Calculated properties

[r2SCAN meta-GGA] Na2MgSnSe4 [I-4]: average volume per atom = 29 Å³/atom
[r2SCAN meta-GGA] hexagonal FeAl6Si2 [P-62m, hexagonal]: D_calc = 3.33 g/cm^3, energy relative to competing phases = 94 meV/atom, cohesive energy = 3.97 eV per atom, DOS at EF = 0.19 per eV per atom
[r²SCAN+rVV10] cubic silicon monoselenide (110) surface [Fm-3m, cubic] (remark: perhaps lowered by a distortion): surface energy γ = 0.4 J/m²
[r2SCAN meta-GGA] hexagonal KGdZn2Ge2 (0001) surface [P6_3/mmc, hexagonal]: E_vac − EF = 1.1 eV
[r2SCAN meta-GGA] Ca3SbN [Pm-3m], (100) surface (remark: may be polar): surface energy γ = 1.0 J/m²
[HSE06 hybrid DFT] Cs3AuGe4 [Pmmn]: theoretical minimum direct band gap = 1.45 eV, bandgap calculated with spin–orbit coupling (SOC) = 1.24 eV
[r2SCAN meta-GGA] monoclinic Hf4CuSi4 (11-2) surface [C2/m, monoclinic]: E_vac − EF = 4.4 eV
[r2SCAN meta-GGA] RhZn7 [Fm-3m]: net magnetic moment μ = 0.0 μB/atom
[the RPA on the bulk modulus (on r²SCAN's orbitals)] Zn2SnSiP4 [I-4]: B0 (RPA) = 84.4 GPa
[r2SCAN meta-GGA] Heusler Co2VSi: average volume per atom = 11 Å³/atom
[r2SCAN meta-GGA] orthorhombic TaMnAl [Cmcm, orthorhombic]: rigidity modulus = 113 GPa, Young's modulus = 270 GPa
[r2SCAN meta-GGA] Fe2Si [P-3m1], (10-10) surface: E_vac − EF = 4.5 eV
[r2SCAN meta-GGA] orthorhombic MgCoNi (101) surface [Amm2, orthorhombic]: surface energy γ = 1.8 J/m²
[PBEsol+DMFT at 600 K with a fixed double counting] NbFeB [P-62m]: magnetic-ion PDOS normalized to the total DOS at the poorer DMFT gap edge (0 when the gap is absent or determined by a wide band) = 0.00 %
[r2SCAN meta-GGA] B2 MgAu (211) surface: surface energy γ = 1.0 J/m²
[diffusion Monte Carlo on cohesion (with LDA's fixed nodes)] triclinic magnesium pyrosulfate [P-1, triclinic]: cohesive energy E_coh from diffusion quantum Monte Carlo = 4.44 eV per atom
[AMSET (on r²SCAN's bands)] orthorhombic Cd4BeTe5 [Imm2, orthorhombic], light: lamp, lifetime: 1, gap: HSE06, bands: semilocal: electron drift mobility in the PV cell = 464.4 cm² V⁻¹ s⁻¹, hole mobility μp in the solar cell = 73.2 cm² V⁻¹ s⁻¹
[r2SCAN meta-GGA] hexagonal Mg2Ni [P6222]: bulk modulus B0 = 71 GPa
[r²SCAN+D4] monoclinic hexafluoroethane [C2/m, monoclinic]: average volume per atom = 12 Å³/atom
[r2SCAN meta-GGA] ScCoAl [Cmcm]: bulk modulus B0 = 113 GPa
[r2SCAN meta-GGA] Mg5In3 [Fmmm]: net magnetic moment μ = 0.0 μB/atom
[r2SCAN meta-GGA] tetragonal Ti5CuSb2 [I4/mcm, tetragonal]: bulk modulus B0 = 122 GPa
[r2SCAN meta-GGA] hexagonal ScTaN2 (20-21) surface [P6_3/mmc, hexagonal]: surface energy γ = 2.5 J/m²
[r²SCAN+DMFT at 600 K with a fixed double counting, paramagnetic] CoGa4Al [I4/mcm]: DMFT-calculated electronic gap of the paramagnet = 0.0 eV, DMFT mass renormalization = 1.09, γ_DMFT per f.u. = 6.2 mJ/(mol K²), maximum DMFT instantaneous local moment √⟨m_z²⟩ = 1.34 μB, largest PM-state long-lived site magnetic moment along one axis calculated with DMFT = 0.08 μB
[r2SCAN meta-GGA] monoclinic Ca2ZnSi [P2_1/m, monoclinic]: average volume per atom = 25 Å³/atom
[r²SCAN+U] tetragonal Ba2NpMoO6 [I4/m, tetragonal]: theoretical minimum direct band gap = 1.06 eV
[r2SCAN meta-GGA] tetragonal Ru3PdGa4 (103) surface [P4/mmm, tetragonal]: E_vac − EF = 4.7 eV
[r2SCAN meta-GGA] tetragonal Pd4Au4Cd [I4/mmm, tetragonal]: rigidity modulus = 40 GPa, Young's modulus = 111 GPa
[r2SCAN meta-GGA] Sc2Al [P63/mmc]: D_calc = 3.04 g/cm^3, energy relative to competing phases = -19 meV/atom, cohesive energy = 4.25 eV per atom, DOS at EF = 0.90 per eV per atom
[r2SCAN meta-GGA] Mg8PdPt2 [Immm]: average volume per atom = 18 Å³/atom
[r2SCAN meta-GGA] Ti8CN7 [Fm-3m]: bulk modulus B0 = 293 GPa
[G₀W₀@r²SCAN, with r²SCAN's spin-orbit correction] tetragonal BeCdSn2P4 [I-4, tetragonal], light: 520, lifetime: 1, gap: G0W0, bands: semilocal: theoretical energy gap of the cell's light-absorbing material = 1.65 eV